We ran SevenNet-l3i5 (machine-learned potential) on the (110) surface of Y2RuCo (space group Fm-3m) (7.1 Å film) and found that its surface energy σ is 0.9 J m-2. When the I3In2Na(001) surface (space group Immm, orthorhombic) (film 21.5 angstroms in thickness) is calculated with HSE06, the surface energy σ is 0.1 J m-2. We ran r2SCAN+SOC on the (110) surface of TaWSi4 (space group P4/mmm) (6.8 Å film) and found that its surface energy σ is 2.4 J m-2. We ran PBEsol on the (100) surface of TiTa2NbC4 (space group I-4m2) (8.8 Å film) and found that its surface energy σ is 1.8 J m-2. When the Pb4Se2SnTe3(100) surface (space group I4mm, tetragonal) (film 6.7 angstroms in thickness) is calculated with HSE06, the surface energy σ is 0.4 J m-2. We ran r2SCAN on the ordered TiIn0.5Al0.5(110) surface (space group P4/mmm, tetragonal) (film 8.1 angstroms in thickness) and found that its surface energy σ is 1.6 J m-2. We ran r2SCAN on the (11-20) surface of In2Al3P3Sb2 (space group R3m) (4.2 Å film) and found that its surface energy σ is 0.5 J m-2. When the BaGaPd(110) surface (space group P213, cubic) (film 9.6 angstroms in thickness) is calculated with LDA (remark: doubtful: it includes the strain energy of another functional's geometry), the surface energy σ is 0.9 J m-2. When the (010) surface of Sc6NiZn5 (space group Cmmm) (20.8 Å film) is calculated with HISS (remark: doubtful: it includes the strain energy of another functional's geometry), the surface energy σ is 1.5 J m-2. We ran r2SCAN on the PdSc2Zn6(100) surface (space group C2/m, monoclinic) (film 9.0 angstroms in thickness) and found that its surface energy σ is 1.2 J m-2. We ran r2SCAN on the (001) surface of Ni2Cu (space group C2/c) (10.1 Å film) and found that its surface energy σ is 1.8 J m-2. When the Fe2GaMn(110) surface (space group Fm-3m, cubic) (film 6.0 angstroms in thickness) is calculated with r2SCAN (remark: not the ground state; doubtful: it includes the strain energy of another functional's geometry), the surface energy σ is 1.8 J m-2. When the ordered Hg0.5Zn0.5Te(110) surface (space group I-42d, tetragonal) (film 8.9 angstroms in thickness) is calculated with Stillinger-Weber (force field), the surface energy σ is 0.6 J m-2. We ran HSE06 on the In2La2NiPt3(11-20) surface (space group P3m1, trigonal) (film 9.1 angstroms in thickness) (remark: doubtful: it includes the strain energy of another functional's geometry) and found that its surface energy σ is 1.1 J m-2. When the AgSc2Zr2(110) surface (space group I4/mmm, tetragonal) (film 4.5 angstroms in thickness) is calculated with PBEsol, the surface energy σ is 1.3 J m-2. We ran EAM (force field) on the AgAu3Cu2(101) surface (space group P4/mmm, tetragonal) (film 10.9 angstroms in thickness) and found that its surface energy σ is 1.3 J m-2. We ran r2SCAN+D3(BJ)-ATM on the Al6CuRu3(010) surface (space group Amm2, orthorhombic) (film 8.7 angstroms in thickness) and found that its surface energy σ is 1.9 J m-2. When the Co5Cr(100) surface (space group C2/m, monoclinic) (film 3.7 angstroms in thickness) is calculated with MEAM (force field), the surface energy σ is 2.2 J m-2. When the (100) surface of SrZnGa2Sn (space group Imm2) (4.5 Å film) is calculated with HSE06 (remark: doubtful: it includes the strain energy of another functional's geometry), the surface energy σ is 0.6 J m-2. When the (0001) surface of Sc3Rh2 (space group P-3m1) (11.0 Å film) is calculated with r2SCAN, the surface energy σ is 1.0 J m-2. When the AgAu4Pt(010) surface (space group Cmc21, orthorhombic) (film 22.1 angstroms in thickness) is calculated with PET-OMAD-S (machine-learned potential) (remark: doubtful: the cells may differ in a second way, such as a distortion that only some of them made, so their differences needn't come from the stated change), the surface energy σ is 1.2 J m-2. We ran PET-OMAD-S (machine-learned potential) on the SiTiZr(100) surface (space group P4/nmm, tetragonal) (film 9.4 angstroms in thickness) and found that its surface energy σ is 2.2 J m-2. We ran r2SCAN on the Ga6HfTi5(001) surface (space group Immm, orthorhombic) (film 17.9 angstroms in thickness) and found that its surface energy σ is 1.6 J m-2. When the CoCuTi6(100) surface (space group I4/mmm, tetragonal) (film 8.4 angstroms in thickness) is calculated with LDA (remark: doubtful: it includes the strain energy of another functional's geometry), the surface energy σ is 2.2 J m-2.